Computed values

1. CuNiO2 in Pmmm, 1 + 1 superlattice: PBEsol+U theoretical energy gap 0.00 eV [measured: CuNiO2 (phase not stated): band gap 2.4 eV (sol-gel film on p-Si)]